First-principles data

We ran HSE06 on an O atom (bonded to 2 Si at 1.62 to 1.66 Å with an angle of 156°; 2.5 Å from the defect's centre; 0.3 Å into the amorphous SiO2 from the interface) at an O vacancy (charge 0; 0.5 Å into the amorphous SiO2 from the interface) in a stack of SiO2 layer on the (001) surface of silicon (remark: one small model of the interface) and found that its intrinsic-atomic-orbital (IAO) charge of O (ground state) is -0.90 e.

When the gas-phase reaction WCl5(OtBu) → WCl5 + OtBu is calculated with a collision-limit estimate on r²SCAN-D4//PBE0-D3(BJ) (remark: not checked against measurements; spin-orbit coupling is treated only roughly), the log10 of an upper bound on the high-pressure rate constant in s⁻¹ (200 °C) is -12.7, the log10 of an upper bound on the high-pressure rate constant in s⁻¹ (300 °C) is -7.1 and the log10 of an upper bound on the high-pressure rate constant in s⁻¹ (400 °C) is -3.1.